1. yttrium zirconium oxide Y2Zr3O9 [P1]: r2SCAN, of the electrons alone, at long wavelengths n 2.120, birefringence 0.047